Calculated properties

At the r2SCAN with semicore states level, a Zn atom (bonded to 4 O at 1.91 to 2.08 Å) in melt-quenched amorphous InGaZnO4 (quench rate 270 K/ps) (defect-free, quenched sample 5) (remark: such values missed their lab check; a learned potential made the glass) shows a quadrupole coupling C_Q of ⁶⁷Zn of -18.8 MHz. At the HSE06 on r2SCAN geometries level, a Zn atom (bonded to 4 O; 3.27 Å from the defect) at an O vacancy holding one H (charge +1; as H on metal; the missing O was bonded to 1 In and 2 Ga; nearest metals In at 1.9 Å, Ga at 2.4 Å, Ga at 2.7 Å, Zn at 3.2 Å and Zn at 3.3 Å) in non-crystalline In–Ga–Zn oxide with [In]:[Ga]:[Zn] = 2:1:1 (remark: such values missed their lab check; a learned potential made the glass) shows a quadrupole coupling C_Q of ⁶⁷Zn of -34.3 MHz. At the DFT-r2SCAN level, a Zn atom (bonded to 4 O; 3.40 Å from the defect) at interstitial H (charge -1; as a hydroxyl; nearest metals Zn at 2.4 Å, In at 2.5 Å, Zn at 2.6 Å, In at 2.6 Å and Zn at 2.8 Å) in amorphous indium-zinc oxide (1:3 In:Zn) (remark: such values missed their lab check; a learned potential made the glass; metals trap two of the electrons, and in HSE06 such forms are almost never as stable as charge +1; includes a lasting rearrangement of the glass) shows a quadrupole coupling C_Q of ⁶⁷Zn of -15.2 MHz and a field-gradient asymmetry η of 0.72. At the r2SCAN with semicore states level, a Zn atom (bonded to 6 O at 2.00 to 2.48 Å) in non-crystalline In–Ga–Zn oxide with [In]:[Ga]:[Zn] = 1:3:6 (defect-free, quenched sample 4) (remark: such values missed their lab check; a learned potential made the glass) shows a quadrupole coupling C_Q of ⁶⁷Zn of -18.6 MHz. At the HSE06 on r2SCAN geometries level, a Zn atom (neighbours O at 1.91, 2.04 and 2.04 Å; H at 1.71 Å; nearest metal Zn at 2.78 Å; 1.71 Å from the defect) at an O vacancy holding two H (charge +2; as one H on metal and a hydroxyl; the missing O was bonded to 1 In, 1 Ga and 2 Zn; nearest metals Zn at 1.8 Å, Zn at 2.0 Å, Ga at 2.2 Å, In at 2.9 Å and Zn at 3.3 Å) in non-crystalline In–Ga–Zn oxide with [In]:[Ga]:[Zn] = 2:1:2 (remark: such values missed their lab check; a learned potential made the glass) shows a quadrupole coupling C_Q of ⁶⁷Zn of 21.7 MHz and a field-gradient asymmetry η of 0.71. According to LAK on r2SCAN geometries, a Zn atom (bonded to 5 O; 3.85 Å from the defect) at an O vacancy (charge +2; the missing O was bonded to 3 In and 2 Zn; nearest metals In at 2.5 Å, In at 2.5 Å, Zn at 2.5 Å, In at 2.6 Å and Zn at 2.7 Å) in amorphous indium-zinc oxide (1:5 In:Zn) (remark: such values missed their lab check; a learned potential made the glass) has a quadrupole coupling C_Q of ⁶⁷Zn of 28.8 MHz. According to HSE06 on r2SCAN geometries, a Zn atom (bonded to 4 O; 2.57 Å from the defect) at an O vacancy holding two H (charge 0; as two H on metals; the missing O was bonded to 1 In, 1 Ga and 2 Zn; nearest metals Zn at 1.7 Å, Ga at 1.9 Å, Zn at 2.3 Å, In at 2.4 Å and Zn at 3.5 Å) in amorphous In-Ga-Zn oxide (In:Ga:Zn = 1:3:2) (remark: such values missed their lab check; a learned potential made the glass) has a quadrupole coupling C_Q of ⁶⁷Zn of 19.1 MHz. According to DFT-r2SCAN, a Zn atom (bonded to 4 O at 1.87 to 2.00 Å) in non-crystalline In–Ga–Zn oxide with [In]:[Ga]:[Zn] = 5:1:3 (defect-free, quenched sample 2) (remark: such values missed their lab check; a learned potential made the glass) has a quadrupole coupling C_Q of ⁶⁷Zn of -21.9 MHz and a field-gradient asymmetry η of 0.43.